Calculated properties

[BLYP] L12 TaCo3 (space group Pm-3m), +1.5% biaxial strain in the (110) plane: density of states N(E) averaged over approximately EF ± 0.2 eV = 1.073 states/eV per atom, average Fermi velocity = 2.385 10⁵ m/s, E(ε) − E(0) = 7.451 meV per atom, mean biaxial stress (tension positive) = 6.165 GPa
[DFT (PBE)] GeO4Si (space group F-43m, #216) (remark: doubtful): mean atomic volume = 19 Å3/atom
[GFN1-xTB (tight binding)] NbW3S7Se (space group P3m1): K0 = 59 GPa
[LDA (VWN)] Ga2SeS (space group R3m): CBM effective mass = 0.13 m0